Formula	Theory	Remark	Standard deviation over sites of the filled Kohn-Sham defect level (charge -1, as a hydroxyl beside two trapped electrons) [eV]
interstitial H in amorphous InGaZnO4 (cooled at 3 K/ps)	DFT-r2SCAN	a learned potential made the glass; not checked against measurements; leaves out levels buried in the valence band; some of its traps are shallow in r2SCAN, and may ionise in a larger cell	0.36
interstitial H in amorphous In-Ga-Zn oxide (In:Ga:Zn = 2:1:1)	DFT-r2SCAN	a learned potential made the glass; not checked against measurements; leaves out levels buried in the valence band; some of its traps are shallow in r2SCAN, and may ionise in a larger cell	0.33